Simulation summary

gas-phase reaction CH3CH(CH3)CH3 → CH3CHCH3 + CH3; r²SCAN-D4//PBE0-D3(BJ); ΔHr(T = 298 K) 327.4 kJ/mol
gas-phase reaction MoBr3 → MoBr2 + Br; rev-vdW-DF2//PBE0-D3(BJ) (remark: not checked against measurements); ΔHr(T = 298 K) 348.5 kJ/mol
bimolecular gas-phase abstraction step H + ScBr₃ → ScBr₂ + HBr; CCSD(T)//ωB97X-D3(BJ) (remark: the same calculation in ωB97M-V missed its lab check on transition metals' reaction enthalpies); ΔHr(T = 298 K) 79.9 kJ/mol
gas-phase reaction Si(OCH3)3(CH2CH2CH3) + Si(CH3)(OSiH3)3 → Si(CH3)(OCH3)2(CH2CH2CH3) + Si(OCH3)(OSiH3)3, second reactant: a molecular model of a methyl; surface modeled: a low-k organosilicate; ωB97M-V//ωB97X-D3(BJ) (remark: not checked against measurements); ΔHr(T = 298 K) 6.1 kJ/mol; reaction free energy ΔG at 100 °C and 1 bar -1.7 kJ/mol; reaction free energy ΔG at 200 °C and 1 bar -3.3 kJ/mol; reaction free energy ΔG at 300 °C and 1 bar -4.9 kJ/mol; reaction free energy ΔG at 400 °C and 1 bar -6.3 kJ/mol
gas-phase ligand exchange Mo(CH2CHCH2)Cp(CO)2 + AlH3 → MoH(CH2CHCH2)(CO)2 + AlH2Cp; ωB97M-V//ωB97X-D3(BJ) (remark: not checked against measurements); ΔHr(T = 298 K) 204.8 kJ/mol; reaction free energy ΔG at 100 °C and 1 bar 182.2 kJ/mol; reaction free energy ΔG at 200 °C and 1 bar 175.8 kJ/mol; reaction free energy ΔG at 300 °C and 1 bar 169.4 kJ/mol; reaction free energy ΔG at 400 °C and 1 bar 162.9 kJ/mol
the gas-phase protolysis NbBr5 + CH3OH → Nb(CH3O)Br4 + HBr; ωB97M-V//ωB97X-D3(BJ) (remark: this method missed its lab check on transition metals' reaction enthalpies); ΔHr(T = 298 K) -47.8 kJ/mol; reaction free energy ΔG at 100 °C and 1 bar -50.1 kJ/mol; reaction free energy ΔG at 200 °C and 1 bar -50.6 kJ/mol; reaction free energy ΔG at 300 °C and 1 bar -51.1 kJ/mol; reaction free energy ΔG at 400 °C and 1 bar -51.7 kJ/mol
the gas-phase ligand exchange TaBr5 + AlI3 → TaBr4I + AlBrI2; r²SCAN-D4//ωB97X-D3(BJ) (remark: not checked against measurements); ΔHr(T = 298 K) 2.6 kJ/mol
the gas-phase oxidative addition NiCl2 + SiH4 → NiH(SiH3)Cl2; r²SCAN-D4//ωB97X-D3(BJ) (remark: the same calculation in ωB97M-V missed its lab check on transition metals' reaction enthalpies; spin-contaminated; a species has a lower, rearranged form; a species is a high-lying singlet, not what would really form); ΔHr(T = 298 K) 122.4 kJ/mol
gas-phase reaction Si(CH3)2(N(CH3)2)2 + Si(OH)(NH2)3 → Si(CH3)2(N(CH3)2)(OSi(NH2)3) + HN(CH3)2, second reactant: a molecular model of a silanol on nitride; surface modeled: silicon nitride; PW6B95-D3(BJ)//ωB97X-D3(BJ) (remark: not checked against measurements); ΔHr(T = 298 K) -69.6 kJ/mol
gas-phase reaction Ru(Me-amd)2(CO)2 → RuH(Me-amd)(CO)2 + CH3NC(CH3)NCH2, Me-amd: N,N'-dimethylacetamidinate; optB88-vdW//PBE0-D3(BJ) (remark: not checked against measurements); ΔHr(T = 298 K) 197.7 kJ/mol
gas-phase reaction Cu(hfac)2 → Cu(hfac) + hfac, hfac: hexafluoroacetylacetonate; ωB97M-V//PBE0-D3(BJ) (remark: not checked against measurements); ΔHr(T = 298 K) 304.7 kJ/mol
gas-phase reaction WF6 + Si(CH3)(OSiH3)3 → W(CH3)F5 + SiF(OSiH3)3, second reactant: a molecular model of a methyl; surface modeled: a low-k organosilicate; ωB97M-V//ωB97X-D3(BJ) (remark: not checked against measurements); ΔHr(T = 298 K) 25.1 kJ/mol; reaction free energy ΔG at 100 °C and 1 bar 12.4 kJ/mol; reaction free energy ΔG at 200 °C and 1 bar 9.6 kJ/mol; reaction free energy ΔG at 300 °C and 1 bar 6.9 kJ/mol; reaction free energy ΔG at 400 °C and 1 bar 4.4 kJ/mol